Simulation summary

Formula, Space group, System, Functional, Remark, Result
I₄In₂Sr, C2/m, "(100) surface plane, 12.2 Å slab", HSE06, -, mean distance to the nearest neighbour 3.258 Å; distance between the film's outermost nuclei 10.62 Å; shortest distance between two atoms 3.242 Å
AlGa₂Y₆, P6̄2m, "(101̄0) surface plane, 20.2 Å slab", BEEF-vdW, -, work function 3.03 eV
CdFrP, P4/nmm, "(100) surface plane, 20.2 Å slab", HSE06, -, computed band gap 0.72 eV
As₂Ca₂Sr, P3̄m1, "Lu atom occupying a Ca lattice site, sublattice concentration 1/12", PBEsol, -, computed widest gap near the Fermi level 1.465 eV; computed gap between filled and empty levels 0.000 eV
antifluorite Na2Se, Fm-3m, "neutral Na vacancy, 24-atom cell", r2SCAN, -, mean outward shift of the defect site's first shell of neighbours 0.085 Å; largest shift of a host atom 0.109 Å
Pt₈Ta, I4/mmm, "(001) surface plane, 7.8 Å slab", r2SCAN, -, density of states within about 0.2 eV of the Fermi level 1.005 states/eV per atom
As₂Ni₅, C2/c, "neutral missing Ni atom (11-fold site), 28-atom supercell", r2SCAN+rVV10, -, density of states within about 0.4 eV of the Fermi level 0.624 states/eV per atom
Ni₃Rh, Pm3̄m, -, HSE06, doubtful: it includes the strain energy of another functional's geometry, formation energy -0.08 eV per atom
AlPdY₄Zn₂, R3̄m, -, PET-OMat-S (machine-learned potential), -, shear modulus (Hill average) 28.79 GPa; Young's modulus (Hill average) 75.52 GPa; elastic constant C11 110.8 GPa; elastic constant C12 51.17 GPa; elastic constant C13 38.20 GPa; elastic constant C33 124.8 GPa
chalcopyrite-type CuN₂P, -, "Mo atom occupying a P lattice site, with 10% molybdenum", HLE17, "doubtful: differences from other cells or methods may come from unequal k-meshes, smearings or other settings", largest spin moment on one atom 0.977 μB
Pd₄Sc₅Zn, P4/mmm, "(110) surface plane, 4.6 Å slab", r2SCAN, -, density of states within about 0.2 eV of the Fermi level 0.800 states/eV per atom
CuSeY₂, R3̄m, "neutral Cu-on-Y antisite defect, supercell size: 28 atoms, reference: pure elements", HSE06, doubtful: it includes the strain energy of another functional's geometry, formation energy 2.15 eV
Ti5Ru4Rh, P4/mmm, "(101) surface, 12.0 Å film", r2SCAN, -, surface energy 2.94 J/m²
Pd₇Si₂Y, I4/mmm, -, r2SCAN, -, formation energy -0.78 eV per atom
Ag₂KO₄V, I4̄2m, "(100) surface plane, 11.6 Å slab", HSE06, -, ionization potential 6.15 eV
BaMgO₂, Pnma, "(001) surface plane, 12.0 Å slab", WC, -, ionization potential 4.51 eV
CuLa₃N₃, P4/mmm, "neutral interstitial H, 28-atom supercell", r2SCAN, -, density of states within about 0.4 eV of the Fermi level 0.189 states/eV per atom
GaGeY, P3m1, -, r2SCAN+D3(BJ)-ATM, -, density of states within about 0.2 eV of the Fermi level 0.142 states/eV per atom
ZrTi3N2, Amm2, "(010) surface, 13.9 Å film", HSE06, doubtful: it includes the strain energy of another functional's geometry, surface energy 2.24 J/m²
Ca3PdIn3Ge2, P-62m, "(10-10) surface, 18.9 Å film", r2SCAN, -, computed band gap 0.00 eV
digallium pentatelluride, I4/m, "Ni atom occupying a Ga lattice site, sublattice concentration 1/8", r2SCAN, -, substitution energy 1.75 eV
NpSi3, P4/mmm, "neutral Si vacancy (site 2 of 2), 32-atom cell", LDA, -, density of states within about 0.4 eV of the Fermi level 1.278 states/eV per atom; spin polarisation near the Fermi level 1.30 %; largest spin moment on one atom 2.137 μB
Ge₄Ir, P3₁21, "Sc atom occupying an Ir lattice site, sublattice concentration 1/6", r2SCAN, -, substitution energy 1.94 eV
Ag₆Ca₂Zn, P3̄m1, "Ni atom occupying an Ag lattice site, sublattice concentration 1/18", r2SCAN, -, substitution energy 0.56 eV
Ba2CaS3, Immm, "(001) surface, 13.0 Å film", HSE06, -, computed band gap 3.05 eV
A15 IrMo₃, -, "Zn atom occupying a Mo lattice site, sublattice concentration 1/24", r2SCAN, -, lattice constant a 4.963 Å; mean distance from the doped site to its 14 nearest neighbours 2.861 Å; change in volume per atom -0.220 %
Co₄Ni₈Pt, C2/m, "(100) surface plane, 7.8 Å slab", r2SCAN, -, work function 4.42 eV
Mo₈Ti, C2/m, "(100) surface plane, 12.0 Å slab", r2SCAN, -, surface energy 3.23 J/m²
La₂O₆PtZn, R3̄, "(112̄0) surface plane, 5.7 Å slab", PBEsol, -, ionization potential 5.51 eV
CrNbSi, P6̄2m, "(101̄0) surface plane, 17.1 Å slab", PBEsol, -, surface energy 3.12 J/m²
Ge₂NbO₆Y, Amm2, -, SevenNet-l3i5+D3(BJ) (machine-learned potential), -, formation energy -2.17 eV per atom
OSc₃, R3̄c, "(101̄0) surface plane, 4.8 Å slab", PBEsol, -, surface energy 1.37 J/m²